## amorphous InGaZnO_x (In/Ga/Zn molar ratio 2/2/1), O atom (bonded to 4 In; 2.81 Å from the defect) at interstitial H (charge +1; as a hydroxyl; nearest metals In at 2.6 Å, Ga at 2.6 Å, In at 2.7 Å, Ga at 2.7 Å and Ga at 3.0 Å)
DFT (r2SCAN) results
remark: such values missed their lab check; a learned potential made the glass
¹⁷O quadrupole coupling C_Q (eQV_zz/h): 1.35 MHz
EFG asymmetry parameter η: 0.60

## amorphous In-Ga-Zn oxide (In:Ga:Zn = 5:1:6), O atom (bonded to 2 In and 1 Zn; 3.11 Å from the defect) at an O vacancy holding one H (charge -1; as H on metal; the missing O was bonded to 1 In, 1 Ga and 2 Zn; nearest metals Zn at 2.0 Å, In at 2.1 Å, Zn at 2.3 Å, Ga at 2.4 Å and Zn at 2.9 Å)
DFT (r2SCAN) results
remark: such values missed their lab check; a learned potential made the glass; it may ionize in a larger cell; metals trap two of the electrons, and in HSE06 such forms are almost never as stable as charge +1
¹⁷O quadrupole coupling C_Q (eQV_zz/h): 4.09 MHz
EFG asymmetry parameter η: 0.30

## amorphous InGaZnO4 (cooled at 270 K/ps), O atom (of a hydroxyl; neighbours Ga at 1.85 Å (which has 4 O), Zn at 1.99 Å (4 O); H at 0.975 Å; 0.98 Å from the defect) at an O vacancy holding two H (charge +2; as one H on metal and a hydroxyl; the missing O was bonded to 1 In, 1 Ga and 2 Zn; nearest metals Ga at 1.8 Å, In at 2.1 Å, Zn at 2.4 Å, Zn at 2.5 Å and In at 3.5 Å)
LAK on r²SCAN geometries results
remark: such values missed their lab check; a learned potential made the glass
¹⁷O quadrupole coupling C_Q (eQV_zz/h): -6.37 MHz
EFG asymmetry parameter η: 0.43

## amorphous In-Ga-Zn oxide (In:Ga:Zn = 1:2:1), O atom (bonded to 1 Ga and 2 Zn; 3.89 Å from the defect) at interstitial H (charge -1; as a hydroxyl; nearest metals Ga at 2.3 Å, Zn at 2.3 Å, In at 2.6 Å, Ga at 2.8 Å and Ga at 3.0 Å)
DFT (r2SCAN) results
remark: such values missed their lab check; a learned potential made the glass; it may ionize in a larger cell; metals trap two of the electrons, and in HSE06 such forms are almost never as stable as charge +1
¹⁷O quadrupole coupling C_Q (eQV_zz/h): 5.32 MHz
EFG asymmetry parameter η: 0.65